Calculated properties

r2SCAN+rVV10 predicts that triclinic C8H9Cl2NO4 (No. 2) has a field gradient Vzz (N) of 1.97 ×10²¹ V/m², a field gradient's asymmetry (N) of 0.30, a quadrupole coupling size (N) of 0.973 MHz and a highest NQR line (N) of 0.803 MHz.
r2SCAN meta-GGA predicts that Ca2NiPt4Si3 (P-4m2) has a field gradient Vzz (Ca) of 1.18 ×10²¹ V/m², a field gradient's asymmetry (Ca) of 0.22, a quadrupole coupling size (Ca) of 1.16 MHz, a highest NQR line (Ca) of 0.248 MHz, a field gradient Vzz (Ni) of -1.62 ×10²¹ V/m² and a field gradient's asymmetry (Ni) of 0.00.
r2SCAN meta-GGA predicts that tetragonal Ta5CrMn4 intermetallic (No. 123) has a field gradient Vzz (Cr) of 1.52 ×10²¹ V/m², a field gradient's asymmetry (Cr) of 0.00, a quadrupole coupling size (Cr) of 5.50 MHz and a highest NQR line (Cr) of 2.75 MHz.
r2SCAN meta-GGA gives Sc6Pt5Sn (P2/m) a field gradient Vzz (Sn) of -4.03 ×10²¹ V/m² and a field gradient's asymmetry (Sn) of 0.79.
r2SCAN meta-GGA gives CaAu2Bi (Amm2) a field gradient Vzz (Ca) of -1.02 ×10²¹ V/m², a field gradient's asymmetry (Ca) of 0.32, a quadrupole coupling size (Ca) of 1.00 MHz, a highest NQR line (Ca) of 0.213 MHz, a field gradient Vzz (Bi) of -19.4 ×10²¹ V/m² and a field gradient's asymmetry (Bi) of 0.92.
r2SCAN meta-GGA gives orthorhombic Li4Sr2PbSn intermetallic (No. 25) a field gradient Vzz (Pb) of 18.9 ×10²¹ V/m², a field gradient's asymmetry (Pb) of 0.04, a field gradient Vzz (Sn) of 7.61 ×10²¹ V/m² and a field gradient's asymmetry (Sn) of 0.04.
r2SCAN meta-GGA predicts that trigonal LiBaInF6 (lithium barium indium fluoride) (No. 163) has a field gradient Vzz (F) of 6.51 ×10²¹ V/m² and a field gradient's asymmetry (F) of 0.20.
r2SCAN meta-GGA predicts that monoclinic La6Ru2Pd intermetallic (No. 12) has a field gradient Vzz (Ru) of -6.05 ×10²¹ V/m², a field gradient's asymmetry (Ru) of 0.70, a quadrupole coupling size (Ru) of 67.3 MHz, a highest NQR line (Ru) of 18.7 MHz, a field gradient Vzz (Pd) of -7.41 ×10²¹ V/m² and a field gradient's asymmetry (Pd) of 0.46.
r2SCAN meta-GGA predicts that monoclinic Cu8Zn2Si (copper zinc silicide) (No. 12) has a field gradient Vzz (Zn) of -0.63 ×10²¹ V/m², a field gradient's asymmetry (Zn) of 0.40, a quadrupole coupling size (Zn) of 1.85 MHz, a highest NQR line (Zn) of 0.540 MHz, a field gradient Vzz (Si) of 0.40 ×10²¹ V/m² and a field gradient's asymmetry (Si) of 0.44.
r2SCAN meta-GGA predicts that cubic V6CoAs (vanadium cobalt arsenide) (No. 200) has a field gradient Vzz (V) of -3.86 ×10²¹ V/m², a field gradient's asymmetry (V) of 0.07, a quadrupole coupling size (V) of 4.85 MHz, a highest NQR line (V) of 1.04 MHz, a field gradient Vzz (Co) of 0.00 ×10²¹ V/m² and a field gradient Vzz (As) of 0.00 ×10²¹ V/m².
r2SCAN meta-GGA gives orthorhombic Y5ScIn6 intermetallic (No. 71) a field gradient Vzz (Sc) of -0.29 ×10²¹ V/m², a field gradient's asymmetry (Sc) of 1, a quadrupole coupling size (Sc) of 1.52 MHz and a highest NQR line (Sc) of 0.292 MHz.
r2SCAN meta-GGA predicts that orthorhombic TiNb4In intermetallic (No. 65) has a field gradient Vzz (Ti) of 2.79 ×10²¹ V/m², a field gradient's asymmetry (Ti) of 0.48, a quadrupole coupling size (Ti) of 16.7 MHz, a highest NQR line (Ti) of 3.48 MHz, a field gradient Vzz (In) of 6.91 ×10²¹ V/m² and a field gradient's asymmetry (In) of 0.19.